DFT results

Calculations on Fe₃Co₃Si₂ (R3m) with LDA (remark: doubtful) yield an electronic density of states near the Fermi level (within about 0.2 eV) of 0.366 states/eV per atom and a spin polarisation of the electronic states near the Fermi level of 16.55 %. Calculations on ordered ZnS₀.₆Se₀.₄ (I4̄m2) with PBEsol yield an electron effective mass m* of 0.13 m_0. Calculations on Li₃Zn (Fm3̄m) with PBEsol yield a ρ of 2.256 g/cm^3, a mean nearest-neighbor separation of 2.741 Å, a unit-cell parameter a of 6.331 Å and a ⟨dNN⟩ (Zn site, 8-fold coordination) of 2.741 Å. Calculations on BaPb (Cmcm) with r2SCAN yield a DOS at the Fermi level of 0.316 states/eV per atom and an average band velocity magnitude at EF of 4.047 10⁵ m/s.